PBE predicts that a (010) film of NiGe (about 10 Å thick) has an electron work function of 4.56 eV. optB88-vdW gives the HfSnO4 (100) surface (space group Cmmm) (13.5 Å slab) a VBM depth below vacuum of 7.78 eV. PBEsol predicts that the ZrMoP2 (11-20) surface (space group P-6m2) (9.9 Å slab) has an electronic density of states near the Fermi level (within about 0.2 eV) of 0.617 states/eV per atom. In the lab, TiN (Fm-3m) shows a work function of 4.7 eV. PW91 predicts that the (001) surface of rock-salt TiN (space group Fm-3m) (10.6 Å film) has an electron work function of 2.96 eV. r2SCAN+D3(BJ) gives the (11-20) surface of Ga2GeTe (space group R3m) (4.2 Å film) (remark: doubtful: it includes the strain energy of another functional's geometry) a surface formation energy of 0.55 J m-2. rev-vdW-DF2 gives W_Ag (q = 0) (site 1 of 2) in Ag2GeWSe6 (space group R3) (relative to the pure elements, supercell of 30 atoms) (remark: doubtful: it includes the strain energy of another functional's geometry) an E_form of 0.43 eV. Measurements on BeO (P63mc) find a formation enthalpy of -610 kJ/mol (298 K). r²SCAN predicts that beta-BeO has a heat of formation of -3.00 eV/atom. PBE predicts that rock-salt HfC (space group Fm-3m) has an average volume per atom of 12.6 Å³ per atom. PBE predicts that the tetragonal BaWO4 (001) surface (9.7 Å slab) has an E_vac − E_CBM of 2.43 eV. PBEsol gives the BaNa2S2 (11-20) surface (space group P-3m1) (6.8 Å slab) a surface formation energy of 0.57 J m-2. PBEsol predicts that Heusler TiRu2Al (space group Fm-3m) has a length of lattice vector a of 6.026 angstrom, a density ρ of 8.410 g cm⁻³, a mean nearest-neighbour distance of 2.609 angstrom and a shortest interatomic distance of 2.609 angstrom. rev-vdW-DF2 gives a two-dimensional structure of CdI2-type FeI2 (3L) a mean nearest-neighbour distance of 2.803 angstrom, a vertical height h between the lowest and highest atoms of 16.68 angstrom and a mean layer spacing of 6.718 angstrom. PBE gives Cd_Hg in Hg2ZnTe3 (space group C2) (substituted fraction x = 1/8) a substitution energy of -0.38 eV. LDA predicts that the SnSi3 (11-20) surface (space group R3m) (6.1 Å film with H-terminated surfaces) has a VBM depth below vacuum of 4.97 eV. PBEsol predicts that the ScAlN2 (11-20) surface (space group R-3m) (6.0 Å slab) has a calculated lowest direct band-gap energy E_dir of 1.540 eV. PBEsol gives a (11-20) film of HfB2 (about 8 Å thick, with Lu for the outermost Hf) an electron work function of 3.31 eV. PBE+D3(BJ) predicts that Cl_S in wurtzite CdS (substituted fraction x = 1/18) (remark: doubtful: it includes the strain energy of another functional's geometry) has a substitution energy of 0.64 eV. Experiment gives SnS (Pnma) an ionisation energy of 4.71 eV (single crystal, 300 K, XPS). LDA predicts that a two-dimensional structure of orthorhombic SnS (space group Pnma) (3L) has a VBM depth below vacuum of 4.66 eV. vdW-DF-C09 predicts that the Ga2Al3P4As (11-20) surface (space group R3m) (5.8 Å slab) has a calculated lowest direct band-gap energy E_dir of 0.362 eV. PBE gives a two-dimensional structure of Bi2Sb2As2Se2Te7 a length of lattice vector a of 4.208 angstrom, a b-axis length of 11.21 angstrom and a vertical height h between the lowest and highest atoms of 7.405 angstrom. LDA (VWN) predicts that vanadium at the cadmium position in MgCdTe2 (space group R3m) (biaxial ε_∥ = +0.75% in (0001) ({111} in cubic indices), 25% V) has a total spin moment per cell of 3 Bohr magnetons and a maximum site-projected spin moment of 2.451 Bohr magnetons. revPBE+D3(BJ) gives the Ga3PAs2 (100) surface (space group Imm2) (5.9 Å slab) an E_vac − E_CBM of 4.74 eV. LDA gives a (10-10) film of ZrN (about 11 Å thick) an electronic density of states near the Fermi level (within about 0.2 eV) of 0.374 states/eV per atom. When AlP (F-43m) is measured, the smallest direct gap is 3.62 eV. rSCAN predicts that 2H-AlP has a calculated lowest direct band-gap energy E_dir of 2.820 eV.